formula; symmetry; case; method; remark; result
ZnInGaO4; R3m, rhombohedral; point defect Pb_Ga, ordered cell, q = +1, no phonon-electron scattering, n_def = 1e20 cm⁻³, isotropic average; HSE06 (partly with r²SCAN force constants) + T-matrix and Boltzmann transport; "the same calculation in r2SCAN missed its lab check on dopants that give free carriers; the real, disordered material conducts heat much less well"; lattice thermal conductivity at 300 K (with only the defect's mass change) 20.2 W/(m K)
zinc-blende ZnSe; -; point defect Sb_Se, q = -1, defect density 1×10²⁰ cm⁻³, without phonon-carrier scattering; HSE06 (partly with r²SCAN force constants) + T-matrix and Boltzmann transport; "the same calculation in r2SCAN missed its lab check on dopants that give free carriers; the defect's scattering is probably a little low; the change in the bonds probably reaches beyond the atoms calculated"; lattice thermal conductivity at 300 K (with only the defect's force-constant change) 15.9 W/(m K)
3C-SiC; -; point defect W_Si, 1 × 10²⁰ cm⁻³ defects in the +1 charge state, 1 unpaired electron each, excluding scattering by free carriers; HSE06 (partly with r²SCAN force constants) + T-matrix and Boltzmann transport; "the same calculation in r2SCAN missed its lab check on dopants that give free carriers; the defect's scattering is probably a little low; leaves out scattering by the defect's spin or reorientation; from a small supercell, whose images affect the defect strongly; the force constants are rough"; "lattice thermal conductivity at 300 K (free paths limited by boundaries to 20 nm) 29.4 W/(m K); lattice thermal conductivity at 300 K (free paths limited by boundaries to 100 nm) 60.3 W/(m K); lattice thermal conductivity at 300 K (free paths limited by boundaries to 1000 nm) 87.7 W/(m K)"
cubic InP; F-43m, cubic; point defect Cl_P, neutral, off-site Cl, vacancy–interstitial-like, defect concentration 1×10²⁰ cm⁻³; r²SCAN + T-matrix and Boltzmann transport; "this method missed its lab check; rough, as an atom is too loosely held to be harmonic"; "lattice thermal conductivity at 300 K (with only the defect's mass change) 63.9 W/(m K); lattice thermal conductivity at 300 K (with only the defect's force-constant change) 13.6 W/(m K)"
bixbyite In2O3; Ia-3; Li on In's site, C2-symmetric In site, charge +1, 1 unpaired electron, no free-carrier scattering; PBEsol (partly with r²SCAN force constants) + T-matrix and Boltzmann transport; "the same calculation in r2SCAN missed its lab check on dopants that give free carriers; the defect's scattering is probably a little low; leaves out scattering by the defect's spin or reorientation; rough, as it's largely extrapolated to long waves"; lattice thermal conductivity at 300 K (1e21 defects/cm³) 4.46 W/(m K)
monoclinic HfO2; P21/c; interstitial F, charge -1, no free-carrier scattering, 1e20 defects/cm³, averaged over directions; PBEsol (partly with r²SCAN force constants) + T-matrix and Boltzmann transport; "the same calculation in r2SCAN missed its lab check on dopants that give free carriers; the defect's scattering is probably a little low; the host's anharmonic force constants fit less well than usual"; "lattice thermal conductivity at 300 K (free paths limited by boundaries to 20 nm) 4.64 W/(m K); lattice thermal conductivity at 300 K (free paths limited by boundaries to 100 nm) 6.90 W/(m K); lattice thermal conductivity at 300 K (free paths limited by boundaries to 1000 nm) 9.44 W/(m K)"
α-Ga2O3; R-3c, rhombohedral; point defect As_O, q = +5, As relaxed off-site to a vacancy–interstitial-like geometry, no electron–phonon scattering, defect density 1e20 cm⁻³, isotropic average; PBEsol (partly with r²SCAN force constants) + T-matrix and Boltzmann transport; "the same calculation in r2SCAN missed its lab check on dopants that give free carriers; the defect's scattering is probably a little low"; lattice thermal conductivity at 300 K (with only the defect's force-constant change) 8.63 W/(m K)
c-Si; -; point defect Ru_i, charge q = 0, 2S = 2; r²SCAN + T-matrix and Boltzmann transport; "this method missed its lab check; leaves out scattering by the defect's spin or reorientation; rough, as it's largely extrapolated to long waves"; lattice thermal conductivity at 300 K (1e21 defects/cm³) 22.9 W/(m K)
zinc-blende GeSi; F-43m, cubic; point defect Cr_i, ordered configuration, +1 charge state, 5 unpaired spins, carrier scattering excluded, defect density 1e20 cm⁻³; PBEsol (partly with r²SCAN force constants) + T-matrix and Boltzmann transport; "the same calculation in r2SCAN missed its lab check on dopants that give free carriers; leaves out scattering by the defect's spin or reorientation; the real, disordered material conducts heat much less well"; "lattice thermal conductivity at 300 K (free paths limited by boundaries to 20 nm) 7.66 W/(m K); lattice thermal conductivity at 300 K (free paths limited by boundaries to 100 nm) 16.0 W/(m K); lattice thermal conductivity at 300 K (free paths limited by boundaries to 1000 nm) 29.8 W/(m K)"
wurtzite ZnO; -; point defect N_i, orientation-averaged, defect charge +1, spin moment 2 μ_B, concentration 1·10²⁰ cm⁻³, neglecting scattering by free electrons and holes; r²SCAN + T-matrix and Boltzmann transport; "this method missed its lab check on dopants that give free carriers; the defect's scattering is probably a little low; leaves out scattering by the defect's spin or reorientation; rough, as an atom is too loosely held to be harmonic"; "lattice thermal conductivity at 300 K (free paths limited by boundaries to 20 nm) 9.23 W/(m K); lattice thermal conductivity at 300 K (free paths limited by boundaries to 100 nm) 16.7 W/(m K); lattice thermal conductivity at 300 K (free paths limited by boundaries to 1000 nm) 26.2 W/(m K)"
wurtzite AlN; -; point defect Au_i, q = +1, defect density 1×10²⁰ cm⁻³, without phonon-carrier scattering; HSE06 (partly with r²SCAN force constants) + T-matrix and Boltzmann transport; "the same calculation in r2SCAN missed its lab check on dopants that give free carriers; the defect's scattering is probably a little low; rough, as an atom is too loosely held to be harmonic"; "lattice thermal conductivity at 300 K (perpendicular to c) 85.5 W/(m K); lattice thermal conductivity at 300 K (along c) 87.1 W/(m K)"
wurtzite InN; P63mc; W on In's site, charge +3, no free-carrier scattering, 1e20 defects/cm³; HSE06 (partly with r²SCAN force constants) + T-matrix and Boltzmann transport; "the same calculation in r2SCAN missed its lab check on dopants that give free carriers; the defect's scattering is probably a little low; from a small supercell, whose images affect the defect strongly"; "lattice thermal conductivity at 300 K (perpendicular to c) 53.8 W/(m K); lattice thermal conductivity at 300 K (along c) 54.6 W/(m K)"